Calculated properties

## AgO (P42/m)
r²SCAN results
magnetization M: 0.00 μ_B/atom